Calculated properties

r²SCAN gives orthorhombic NaYbSiO₄ (space group Pnma) (remark: the magnetic order is undecided) a net magnetic moment μ of 0.1 μB/atom.

r2SCAN+U gives CaCuCoF7 (space group Imma) a net magnetic moment μ of 0.0 μB/atom.

r2SCAN+rVV10 predicts that monoclinic Zn₂GaSbN₄ (space group P2₁/c) has a net magnetic moment μ of 0.0 μB/atom.

GGA-PBEsol gives tetragonal Ni₄Pd₄Cu (space group I4/mmm) (remark: the magnetic order is undecided) a net magnetic moment μ of 0.4 μB/atom.

r2SCAN+rVV10 gives tetragonal RbAgSnBi₂ (space group I4mm) a net magnetic moment μ of 0.0 μB/atom.

r2SCAN+rVV10 predicts that CuPt-ordered In₂SbAs (space group R3m) has a net magnetic moment μ of 0.0 μB/atom.

r2SCAN+rVV10 gives tetragonal VMnSb (space group P4/nmm) a net magnetic moment μ of 0.0 μB/atom.

r2SCANh predicts that orthorhombic PdTi₂O₆ (space group Cmmm) has a net magnetic moment μ of 0.0 μB/atom.

r2SCAN+rVV10 gives monoclinic SrCoMoN₃ (space group P2₁) a net magnetic moment μ of 0.0 μB/atom.

r²SCAN gives rhombohedral FeCo₂Al₄ (space group R3̄m) a net magnetic moment μ of 0.4 μB/atom.

HSE predicts that orthorhombic W₃O₅ (space group Pnnm) has a net magnetic moment μ of 0.0 μB/atom.

r2SCAN+U predicts that monoclinic Ti₂TcO₆ (space group P2₁/c) has a net magnetic moment μ of 0.0 μB/atom.